crystal & system & theory & remark & E$_{elec}$(products) − E$_{elec}$(reactants) [eV] & reaction free energy at 200 °C with each gas at 1 bar [eV] & reaction free energy at 300 °C with each gas at 1 bar [eV] & reaction free energy at 400 °C with each gas at 1 bar [eV] \\
\hline
the reaction Ru(cod)(CO)3(g) + 19 N2O(g) → Ru(s) + 11 CO2(g) + 6 H2(g) + 19 N2(g) & cod: 1,5-cyclooctadiene & RPBE//rev-vdW-DF2 & this method missed its lab check, putting depositions too far uphill & -45.59 & -58.18 & -60.39 & -62.66 \\
reaction MoO2I2(g) + 3 BH3(g) → Mo(s) + BHI2(g) + 2 BH2OH(g) + H2(g) & - & r2SCAN+rVV10//rev-vdW-DF2 & this method missed its lab check, putting depositions too far uphill & -3.68 & -3.40 & -3.39 & -3.37 \\